Calculated properties

Crystal & Space group & Theory & Volume [Å³ per atom] \\
\hline
PtSnVTe₆ & Cm, monoclinic & MACE-MPA-0 (machine-learned potential) & 28.3 \\
Mn₂TaP₂ & I4/mmm, tetragonal & BLYP & 13.3 \\